DFT results

1. In-Ga-Zn oxide (amorphous, 1:2:1 metal atomic ratio), O atom (bonded to 2 In and 1 Zn; 3.26 Å from the defect) at an O vacancy (charge 0; the missing O was bonded to 3 Ga; nearest metals Ga at 1.6 Å, Ga at 1.6 Å, Ga at 2.4 Å, Ga at 3.2 Å and Zn at 3.4 Å): HSE06 on r2SCAN geometries (remark: such values missed their lab check; a learned potential made the glass) quadrupole coupling C_Q of ¹⁷O 5.68 MHz
2. β-Si3N4(0001) with 6.0 NH2 and 6.0 NH per nm², reaction N-H* + SiI4 → N-SiI3* + HI (first ligand exchange), 1.50 nm² cell: transition-state theory on HSE06-D3(BJ)//r2SCAN+rVV10 with a ωB97M-V cluster correction (remark: r2SCAN+rVV10 missed its lab check on barriers; a lower path may exist) log10 of the rate constant of crossing the barrier in s⁻¹ (from the adsorbed state, 300 °C) 3.3, log10 of the rate constant of crossing the barrier in s⁻¹ (from the adsorbed state, 400 °C) 4.5
3. cubic cadmium sulfide (F-43m), Na replacing Cd: DD-RSH-CAM (remark: this method missed its lab check) transition level above valence band (+1/-1) 0.71 eV, transition level below conduction band (+1/-1) 1.97 eV
4. a-HfO2-coated a-InGaZn4O7, mean line of the regular O atoms inside the amorphous InGaZn4O7 in a stack: PBEsol on HSE06 geometries (remark: one small model of the interface) standard deviation over atoms of the initial-state O 1s shift 0.29 eV
5. gaseous OsCl⁻, quintet, anion of: osmium monochloride: ωB97X-D3(BJ) Os-Cl distance 2.378 Å
6. exchange reaction TiF4(g) + SiH2Cl2(g) → TiHF3(g) + SiHCl2F(g): ωB97M-V//ωB97X-D3(BJ) (remark: not checked against measurements) reaction enthalpy at 298 K 45.2 kJ/mol, Gibbs energy of reaction at 100 °C and 1 bar 38.9 kJ/mol, Gibbs energy of reaction at 200 °C and 1 bar 37.1 kJ/mol, Gibbs energy of reaction at 300 °C and 1 bar 35.3 kJ/mol, Gibbs energy of reaction at 400 °C and 1 bar 33.5 kJ/mol
7. TiN(111) terminated by a full O overlayer where the next N plane would sit, with one H per three O, inhibitor layer of butylphosphonic acid (bound by BuPO3H2 → BuPO3H2*), supercell area 1.62 nm², surface density 0.6 molecules per nm²: r2SCAN+rVV10 mean Bader charge of a molecule's largest adsorbed fragment 0.00 e, change in the cell's dipole moment from the uninhibited surface (positive if its positive end points outward) -0.03 e Å
8. VCp2 adsorbed on α-cristobalite SiO2(101) with 4.9 single silanols per nm², molecular adsorption, coverage 0.61 nm⁻²: rev-vdW-DF2//r2SCAN+rVV10 (remark: the same calculation in r2SCAN+rVV10 missed its lab check) adsorption energy (negative if bound) -0.59 eV